Computed values

crystal  space group  case  theory  remark  result
C10H12N2  #9  at a pressure of 0.5 GPa  LDA  -  computed lowest direct bandgap 2.574 eV
Zr8Cr  #139  -  MACE-MPA-0 (machine-learned potential)  -  single-crystal elastic constant C11 47.77 GPa; single-crystal elastic constant C12 130.2 GPa; single-crystal elastic constant C13 68.30 GPa; single-crystal elastic constant C33 100.7 GPa; single-crystal elastic constant C44 29.63 GPa
W6S3O  #38  -  SCAN  doubtful: it includes the strain energy of another functional's geometry  heat of formation -0.13 eV per atom
SrCaMg2Ag4  Pmm2  -  HSE  -  electronic density of states near the Fermi level (within about 0.2 eV) 0.393 states/eV per atom